First-principles data

crystal & case & method & remark & result \\
\hline
dissociation step *CH3CCHCC → *CH3CCH + *C2 on the (321) facet of Mo & - & harmonic transition-state theory on RPBE//rev-vdW-DF2 & the barrier may be far too high, as the path may not begin at the reactant's lowest pose & log10 of the forward rate constant in s⁻¹ (200 °C) 3.7; log10 of the forward rate constant in s⁻¹ (300 °C) 5.3; log10 of the forward rate constant in s⁻¹ (400 °C) 6.4; log10 of the backward rate constant in s⁻¹ (300 °C, per site at unit coverages) -1.2 \\
F⁻-assisted Si–O hydrolysis step in the aqueous etching of SiO2 (modeled by the Si(OSiH3)F2-OSiH3 cluster) & 3 further explicit waters, etchant at 1 mol/L, associative path & LC-ωPBE-D3(BJ)/SMD//B3LYP-D4 & this method missed its lab check & Gibbs energy of the reactant complex relative to the separated reactants (25 °C) 22.6 kJ/mol; Gibbs energy of the first transition state relative to the separated reactants (Si-O forms, 25 °C) 47.6 kJ/mol; Gibbs energy of the first intermediate relative to the separated reactants (adduct, 25 °C) 6.7 kJ/mol; Gibbs energy of the second transition state relative to the separated reactants (H transfer, 25 °C) 23.0 kJ/mol; Gibbs energy of the second intermediate relative to the separated reactants (adduct, 25 °C) 12.1 kJ/mol; Gibbs energy of the third transition state relative to the separated reactants (Si-O breaks and H transfer, 25 °C) 45.5 kJ/mol \\
amorphous Ga-Zn oxide (Ga:Zn = 2:1) & Ga atom (neighbours O at 1.89, 1.91 and 1.93 Å; nearest metal Zn at 2.81 Å; 2.07 Å from the defect) with the most spin in its sphere at an O vacancy holding one H (charge 0; as H on metal; the missing O was bonded to 2 Ga and 1 Zn; nearest metals Ga at 1.7 Å, Ga at 2.1 Å, Zn at 2.2 Å, Ga at 3.1 Å and Ga at 3.3 Å) & HSE06 on r2SCAN geometries & not checked against measurements; a learned potential made the glass; it may ionize in a larger cell; this method's Ga and In couplings were 30 to 70% too small in two measured radicals; the isotropic part lacks core polarization; this form is never the stable one in HSE06 & isotropic ⁶⁹Ga hyperfine coupling 3502 MHz; principal ⁶⁹Ga hyperfine value (smallest in size) 3438 MHz; principal ⁶⁹Ga hyperfine value (middle in size) 3439 MHz; principal ⁶⁹Ga hyperfine value (largest in size) 3630 MHz \\
chlorine-terminated silicon (111) surface with one Cl on each topmost atom & recoil ejection of SiCl from the surface, kick 25° from the outward normal at a random open azimuth to the group SiCl as a whole, which has 3 Si-Si bonds to the surface and whose Si lies 2.06 Å below the highest atom, 1.15 nm² cell at 0 K, one trajectory after a recoil of 9.819 eV & r2SCAN molecular dynamics & - & magnetic moment within the SiCl's atomic spheres (at 115.02 fs) 0.00 μB; magnetic moment within the SiCl's atomic spheres (at 142.56 fs) 0.00 μB; magnetic moment within the SiCl's atomic spheres (at 176.41 fs) 0.17 μB; magnetic moment within the SiCl's atomic spheres (at 214.72 fs) 0.31 μB \\
a shorted capacitor of wurtzite Al0.67Sc0.33N (0001) between Al-ended RuAl(001) electrodes & 8 cation planes thick, ordered alloy with zigzag chains of the rarer cation, CsCl-type RuAl strained to fit the film, abrupt single-domain model, at the interface that the polarization points away from & r2SCAN+rVV10 & not checked against measurements; the electrode is strained by up to 5.5% & distance from the film's outermost cations to the electrode's first plane 2.49 Å; buckling of the electrode's first plane 0.58 Å; Bader charge of the nearer half of the electrode 5.79 e/nm²; mean Bader charge of the film's outermost N -2.28 e; greatest height of the film's N beyond its outermost cations 0.66 Å \\
[InF6]3- (solvent: water) & octahedral, singlet & B3LYP-D4/C-PCM with no outer waters & - & bond length from In to F 2.123 Å \\
aqueous [Ni(NCS)(H2O)5]⁺ ion & octahedral, triplet, ligand bound by 1 N; ligand, in any protonation state: thiocyanate & B3LYP-D4/C-PCM with no outer waters & - & bond length from Ni to the ligand's N 1.991 Å; shortest bond length from Ni to water 2.099 Å; longest bond length from Ni to water 2.113 Å \\
gas-phase reaction Pd(mmp)2 → Pd(mmp) + mmp & mmp: 1-methoxy-2-methyl-2-propoxo & a collision-limit estimate on CCSD(T)//PBE0-D3(BJ) & not checked against measurements & log10 of an upper bound on the high-pressure rate constant in s⁻¹ (200 °C) -16.6; log10 of an upper bound on the high-pressure rate constant in s⁻¹ (300 °C) -9.8; log10 of an upper bound on the high-pressure rate constant in s⁻¹ (400 °C) -5.0 \\